Calculated properties

1. Sb2Se2Te [R-3m], wavelength: 780, thickness: 2500, diameter: 30, bias: 5, gap: HSE06, bands: semilocal, permittivity: 80: AMSET (on r2SCAN's bands) (remark: with an input set by hand) mobility of electrons in the photodiode 295.9 cm²/(V s), mobility of holes in the photodiode 128.6 cm²/(V s)
2. rubidium lead triiodide [Pnma]: AMSET (on r2SCAN's bands) mobility of electrons in the photodiode 6.6 cm²/(V s), mobility of holes in the photodiode 2.4 cm²/(V s)
3. Bi2MgO5 [Pbca]: AMSET (on r2SCAN's bands) mobility of electrons in the photodiode 50.7 cm²/(V s), mobility of holes in the photodiode 1.2 cm²/(V s)
4. Cu2O2Sr [I41/amd]: AMSET (on r2SCAN's bands) mobility of electrons in the photodiode 9.9 cm²/(V s), mobility of holes in the photodiode 2.7 cm²/(V s)
5. Ca2O4Zr [Pbam]: AMSET (on r2SCAN's bands) mobility of electrons in the photodiode 23.6 cm²/(V s), mobility of holes in the photodiode 4.4 cm²/(V s)
6. BaNaSbSe3 [P21/c]: AMSET (on r2SCAN's bands) mobility of electrons in the photodiode 19.5 cm²/(V s), mobility of holes in the photodiode 2.8 cm²/(V s)
7. chalcopyrite magnesium silicon arsenide: AMSET (on HSE06's bands) mobility of electrons in the photodiode 404.5 cm²/(V s), mobility of holes in the photodiode 345.6 cm²/(V s)
8. NbS2Cl2 [C2/m]: AMSET (on r2SCAN's bands) mobility of electrons in the photodiode 11.5 cm²/(V s), mobility of holes in the photodiode 7.9 cm²/(V s)
9. perovskite BiO3Sr, wavelength: 580, thickness: 500, diameter: 5, bias: 0, gap: G0W0, bands: semilocal: AMSET (on r2SCAN's bands) mobility of electrons in the photodiode 70.5 cm²/(V s), mobility of holes in the photodiode 17.6 cm²/(V s)
10. SSiTe [P21/c]: AMSET (on r2SCAN's bands) mobility of electrons in the photodiode 81.0 cm²/(V s), mobility of holes in the photodiode 11.0 cm²/(V s)
11. Br7Hg6Sb5 [Pa-3]: AMSET (on r2SCAN's bands) mobility of electrons in the photodiode 7.9 cm²/(V s), mobility of holes in the photodiode 0.9 cm²/(V s)
12. HfZr3O8 [P-1], wavelength: 193, thickness: 1000, diameter: 30, bias: 2, gap: HSE06, bands: semilocal: AMSET (on r2SCAN's bands) mobility of electrons in the photodiode 21.8 cm²/(V s), mobility of holes in the photodiode 12.1 cm²/(V s)
13. beta-tellurium trioxide, wavelength: 193, thickness: 2000, diameter: 80, bias: 5, gap: HSE06, bands: semilocal: AMSET (on r2SCAN's bands) mobility of electrons in the photodiode 70.5 cm²/(V s), mobility of holes in the photodiode 6.0 cm²/(V s)
14. Ba2OTe [P4/nmm]: AMSET (on r2SCAN's bands) mobility of electrons in the photodiode 24.5 cm²/(V s), mobility of holes in the photodiode 6.7 cm²/(V s)
15. rubidium tetraselenotungstate [Pnma]: AMSET (on HSE06's bands) mobility of electrons in the photodiode 6.5 cm²/(V s), mobility of holes in the photodiode 5.2 cm²/(V s)
16. I3TeTl [P21/c], wavelength: 355, thickness: 2000, diameter: 50, bias: 3, gap: HSE06, bands: semilocal: AMSET (on r2SCAN's bands) mobility of electrons in the photodiode 6.3 cm²/(V s), mobility of holes in the photodiode 3.5 cm²/(V s)
17. RhScTe [F-43m]: AMSET (on r2SCAN's bands) mobility of electrons in the photodiode 174.4 cm²/(V s), mobility of holes in the photodiode 270.2 cm²/(V s)
18. boron trioxide-I: AMSET (on r2SCAN's bands) mobility of electrons in the photodiode 12.7 cm²/(V s), mobility of holes in the photodiode 3.1 cm²/(V s)
19. ilmenite-type CuO3V [R-3]: AMSET (on r2SCAN+U's bands) mobility of electrons in the photodiode 8.8 cm²/(V s), mobility of holes in the photodiode 3.2 cm²/(V s)
20. BaTe3 [P-421m], wavelength: 980, thickness: 1500, diameter: 20, bias: 2, gap: HSE06, bands: hse06, hole mobility: 40: AMSET (on HSE06's bands) (remark: with an input set by hand) mobility of electrons in the photodiode 27.8 cm²/(V s)
21. Rb2Nb3Cl9 [C2/m]: AMSET (on r2SCAN's bands) mobility of electrons in the photodiode 0.1 cm²/(V s), mobility of holes in the photodiode 0.2 cm²/(V s)
22. silver gallium oxide [Pna21]: AMSET (on r2SCAN's bands) mobility of electrons in the photodiode 120.6 cm²/(V s), mobility of holes in the photodiode 0.7 cm²/(V s)
23. TlI [Fm-3m]: AMSET (on r2SCAN's bands) mobility of electrons in the photodiode 28.1 cm²/(V s), mobility of holes in the photodiode 20.2 cm²/(V s)
24. Hg3MoO6 [P-1], wavelength: 250, thickness: 2000, diameter: 50, bias: 3, gap: HSE06, bands: semilocal: AMSET (on r2SCAN's bands) mobility of electrons in the photodiode 11.7 cm²/(V s), mobility of holes in the photodiode 1.7 cm²/(V s)
25. Cd2HgSeTe2 [I-4m2], wavelength: 850, thickness: 600, diameter: 5, bias: 1.2, gap: HSE06, bands: hse06: AMSET (on HSE06's bands) mobility of electrons in the photodiode 959.6 cm²/(V s), mobility of holes in the photodiode 66.9 cm²/(V s)
26. Ba3Hf2O7 [I4/mmm]: AMSET (on r2SCAN's bands) mobility of electrons in the photodiode 28.2 cm²/(V s), mobility of holes in the photodiode 4.8 cm²/(V s)
27. BeLa2O5Sr [Pna21]: AMSET (on r2SCAN's bands) mobility of electrons in the photodiode 2.8 cm²/(V s), mobility of holes in the photodiode 4.9 cm²/(V s)
28. Bi2MgSe4 [R-3m]: AMSET (on HSE06's bands) mobility of electrons in the photodiode 158.1 cm²/(V s), mobility of holes in the photodiode 52.1 cm²/(V s)
29. NbTe4Br [C2/c]: AMSET (on r2SCAN's bands) mobility of electrons in the photodiode 23.1 cm²/(V s), mobility of holes in the photodiode 27.2 cm²/(V s)
30. InSb3Se6 [P21/m]: AMSET (on HSE06's bands) mobility of electrons in the photodiode 122.3 cm²/(V s), mobility of holes in the photodiode 38.8 cm²/(V s)
31. AlN2Y [Pna21]: AMSET (on r2SCAN's bands) mobility of electrons in the photodiode 49.8 cm²/(V s), mobility of holes in the photodiode 28.6 cm²/(V s)